With DD-PBE0 on HSE06 geometries, we obtain for sulfur replacing nitrogen adjacent to titanium replacing aluminum (SN–TiAl) in wurtzite AlN (charge +1, spin 1/2, about Cs symmetry, nucleus: S with 3 Al at 2.21 Å and 1 Ti at 2.36 Å, part of the defect, 2.36 Å from the atom with the most spin) a quadrupole coupling eQVzz/h of ³³S of 0.89 MHz and a net spin on the atom (in its Voronoi cell) of 0.022 electrons. With DD-PBE0 on HSE06 geometries, we obtain for Ga on Si's site next to S on C's site in 4H-SiC in P63mc (4H polytype, charge 0, spin 1/2, on the hexagonal site of C and the hexagonal site of Si, about C1 symmetry, nucleus: S with 3 Si at 2.16 to 2.19 Å and 1 Ga at 2.28 Å, part of the defect, 2.19 Å from the atom with the most spin) (remark: may not be the lowest state of this charge; the cell is far too small for this state; sensitive to the k-mesh) a quadrupole coupling eQVzz/h of ³³S of 6.32 MHz and a net spin on the atom (in its Voronoi cell) of 0.025 electrons. With PBEsol on HSE06 geometries, we obtain for sulfur replacing oxygen adjacent to a vacant zinc site (SO–VZn) in zincite (ZnO) (charge +1, spin 1/2, about C1 symmetry, nucleus: S with 1 O at 1.63 Å and 2 Zn at 2.42 to 2.69 Å, part of the defect and with the most spin) a quadrupole coupling eQVzz/h of ³³S of 41.5 MHz and a net spin on the atom (in its Voronoi cell) of 0.403 electrons. Calculations on sulfur replacing oxygen adjacent to a vacant silicon site (SO–VSi) in α-quartz SiO2 (charge +1, spin 1/2, about C1 symmetry, nucleus: S with 2 O at 1.57 to 1.59 Å, part of the defect and with the most spin) with DD-PBE0 on HSE06 geometries (remark: this charge is never the stable one; the sign means little, as η is near 1) yield a quadrupole coupling eQVzz/h of ³³S of 37.7 MHz. With r²SCAN on HSE06 geometries, we obtain for sulfur replacing oxygen adjacent to sulfur replacing oxygen (SO–SO) in monoclinic HfO2 in P2_1/c, no. 14 (charge -1, spin 1/2, on the O site with 3 Hf at a mean 2.08 Å and the O site with 3 Hf at a mean 2.08 Å, about C1 symmetry, nucleus: S with 4 Hf at 2.43 to 2.89 Å and 4 O at 2.65 to 2.74 Å, part of the defect, 2.45 Å from the atom with the most spin) (remark: the sign means little, as η is near 1) a quadrupole coupling eQVzz/h of ³³S of 8.03 MHz. With DD-PBE0 on HSE06 geometries, we obtain for sulfur on a lattice site adjacent to nitrogen in an interstitial position (S_Si–N_i) in Si-I (charge 0, spin 1/2, about Cs symmetry, nucleus: S with 3 Si at 2.30 to 2.34 Å, part of the defect, 2.34 Å from the atom with the most spin) (remark: the cell is far too small for this state) a quadrupole coupling eQVzz/h of ³³S of 25.3 MHz and a net spin on the atom (in its Voronoi cell) of 0.041 electrons.